{"compound": "hexagonal CaB2O4", "space_group": "P6_3, #173", "lab value": "CaB2O4 (calciborite, Pccn): density 2.88 g/cm³ (measured specific gravity)", "method": "DFT (r2SCAN)", "density [g/cm³]": 3.34, "energy above competing phases [meV/atom]": 35, "cohesive energy [eV/atom]": 6.56}
{"compound": "orthorhombic ZrRu2Si2", "space_group": "Pbca, #61", "system": "without spin polarization", "method": "DFT (r2SCAN)", "formation energy [eV/atom]": -0.84}
{"compound": "rhombohedral KPaAs2", "space_group": "R-3m, #166", "method": "r²SCAN+rVV10", "volume [Å³/atom]": 29.4}
{"compound": "hexagonal Nb3Te4(21-30) slab", "space_group": "P6_3/m, #176", "method": "DFT (r2SCAN)", "surface energy [J/m2]": 0.59}